- AlCCl4CuO (P-1, No. 2): r2SCAN+rVV10 energy spacing of the two uppermost valence bands 0.00 eV
- cesium gold tantalum sulfide (Cs2AuTaS4) (Fddd, No. 70): r2SCAN+rVV10 ΔHf -1.20 eV per atom
- rhodium antimonide (Rh4Sb) (I4/m, No. 87): DFT-r2SCAN shortest Rh–Sb bond length 2.69 Å
- Ni-Ag-Au compound NiAg3Au12 (P4/mmm, No. 123): DFT-r2SCAN mean Bader effective charge QB of Ni 0.39 e, mean Bader effective charge QB of Ag 0.30 e, mean Bader effective charge QB of Au -0.11 e
- Mg2PdPt2Sc2Zn (P-4m2, No. 115): DFT-r2SCAN principal EFG component Vzz at the Sc site 0.53 ×10²¹ V/m², EFG asymmetry parameter η at the Sc site 0.83, modulus of the scandium nuclear quadrupole coupling e²Qq/h 2.80 MHz, position of the highest-frequency peak in the scandium NQR spectrum 0.556 MHz, principal EFG component Vzz at the Mg site 0.23 ×10²¹ V/m², EFG asymmetry parameter η at the Mg site 0.27
- C16H13IN2O (P-1, No. 2): r2SCAN+rVV10 theoretical SOC-corrected minimum direct gap 3.24 eV
- MgMnGa2 (P4/mmm): DFT-r2SCAN single-crystal elastic constant C11 131 GPa, single-crystal elastic constant C12 32.2 GPa, single-crystal elastic constant C13 45.7 GPa, single-crystal elastic constant C33 138 GPa, single-crystal elastic constant C44 27.4 GPa, single-crystal elastic constant C66 51.8 GPa
- Mn4O9P2 (P21/c, No. 14): r2SCAN+U theoretical smallest valence-to-conduction band separation at the same k-point 3.12 eV
- C10H15NO (P21, No. 4): r2SCAN+rVV10 per-atom electron population of the occupied C(2p) states 2.9, C 2p-band center vs. VBM (occupied states) -4.70 eV, per-atom electron population of the occupied H(1s) states 0.7, H 1s-band center vs. VBM (occupied states) -5.38 eV, per-atom electron population of the occupied O(2p) states 4.7, O 2p-band center vs. VBM (occupied states) -3.45 eV
- barium iridium gallium nitride (Ba2IrGaN) (P4/mmm, No. 123): r2SCAN+rVV10 shortest Ir–N bond length 1.87 Å, shortest Ba–N bond length 2.92 Å, shortest Ba–Ga bond length 3.46 Å
- rubidium barium osmium oxide (RbBa2Os3O12) (R-3m, No. 166): DFT-r2SCAN modulus of the barium nuclear quadrupole coupling e²Qq/h 38.8 MHz, position of the highest-frequency peak in the barium NQR spectrum 19.4 MHz
- Cs3VCl6·4H2O (Immm, No. 71): r2SCAN+U asymptotic Curie temperature -0.42 K
- AsBaNbO6 (P21/c, No. 14): DFT-r2SCAN modulus of rigidity (G) 27.5 GPa, modulus of elasticity 72.3 GPa, Poisson's ratio 0.31, ρ 4.74 g/cc, bulk modulus (K) 59.0 GPa, universal elastic anisotropy index 1.3
- gallium chromium molybdenum oxide (Ga2CrMoO6) (C2/c, No. 15): DFT-HSE06 magnitude of the largest Cr magnetic moment within atomic spheres 2.42 μ_B, magnitude of the largest Mo magnetic moment within atomic spheres 1.75 μ_B
- Eu2GeS4 (P21/m, No. 11): r2SCAN shifted to the HSE06 gap refractive index at 589 nm for light polarized along b 2.55, refractive index at 589 nm nearly normal to the bc plane 2.65, refractive index at 589 nm at 3° to the c axis 2.86
- Fe-Pt-Al compound Fe2PtAl (F-43m, No. 216): DFT-r2SCAN reflectivity (450 nm) 47 %, reflectivity (550 nm) 52 %, reflectivity (633 nm) 60 %, reflectivity (650 nm) 60 %
- lanthanum nickel platinum arsenide (La2Ni4PtAs3) (P-4m2, No. 115): DFT-r2SCAN volume per atom 17.1 Å³ per atom
- AsP3Ru2 (Pm, No. 6): r2SCAN shifted to the HSE06 gap refractive index at 589 nm for light polarized along b 4.49, refractive index n at 38° from [100] (λ = 589 nm) 5.10, refractive index at 589 nm at 37° to the c axis 5.24
- Y-In-Ga compound Y2InGa9 (P4/mmm, No. 123): DFT-r2SCAN mean Bader effective charge QB of Y 1.50 e, mean Bader effective charge QB of In 0.22 e, mean Bader effective charge QB of Ga -0.36 e
- Ca2S4Si (Ama2, No. 40): r2SCAN + SOC r2SCAN band gap with spin-orbit coupling 3.55 eV
- AmK2O8RbV2 (P-3m1, No. 164): DFT-r2SCAN conduction-band density-of-states effective mass 8.7 m₀, electron effective density of states (Nc) at room temperature 6.4e+20 cm^-3, CB1–CB2 separation within the CBM spin channel 0.96 eV, energy separation to the opposite-spin conduction band minimum 1.16 eV, effective mass of holes 6.6 m₀, valence-band density-of-states effective mass 13 m₀
- CrO6ScTe (P-31c, No. 163): r2SCAN+U mean Bader effective charge QB of Sc 2.21 e, mean Bader effective charge QB of Cr 1.89 e, mean Bader effective charge QB of Te 3.44 e, mean Bader effective charge QB of O -1.26 e
- ScPd5In4 (P4/mmm): DFT-r2SCAN Re(ε) at 633 nm -4.3, ε2 at 633 nm 11
- Y-Ru-Ga compound Y3Ru2Ga (P4/mmm, No. 123): DFT-r2SCAN color coordinate L* 73, a* value 5, CIELAB b* (+ yellow, − blue) 1, colour coordinate C* (CIELAB) 5
- Ba-Ga-Sn compound Ba5Ga2Sn (I4/mcm, No. 140): DFT-r2SCAN mean Bader effective charge QB of Ba 1.04 e, mean Bader effective charge QB of Ga -1.45 e, mean Bader effective charge QB of Sn -2.29 e
- ClF6GeTl (P1, No. 1): DFT-HSE06 theoretical band gap 2.75 eV
- Ti-Nb-Sn compound Ti5Nb5Sn6 (Amm2, No. 38): DFT-r2SCAN density of states at the Fermi level with spin-orbit coupling 0.59 per eV per atom
- Ta-Cr-Mn compound Ta2CrMn3 (R-3m, No. 166): DFT-r2SCAN (remark: metallic, and in good metals electrons carry most of the heat) ratio of bulk to shear moduli (K/G) 1.35, vl 5.28 km/s, transverse sound velocity 3.22 km/s, mean sound speed 3.56 km/s, θD 441 K, amorphous limit of the lattice thermal conductivity 1.1 W/(m·K)
- LaNaO4Si (Pnma, No. 62): r2SCAN shifted to the HSE06 gap na(589 nm) 1.79, refractive index at 589 nm for light polarized along b 1.75, refractive index for 589 nm light polarised parallel to the c-axis 1.78; vs lab value: LaNaO4Si (hexagonal): refractive index = 1.867 (at 589 nm, in the basal plane), refractive index = 1.84 (at 589 nm, along c)
- La6GeS5 (C2/m): r2SCAN+rVV10 B0 81 GPa
- palladium zinc phosphide (Pd6Zn2P) (P-62m, No. 189): DFT-r2SCAN imaginary part of the dielectric constant due to interband transitions at 3 eV 9.3, imaginary part of the dielectric constant due to interband transitions at 5 eV 5.8
- Y5Bi4Se (I4/m): r2SCAN+rVV10 shortest Y–Se bond length 3.01 Å, shortest Y–Bi bond length 3.09 Å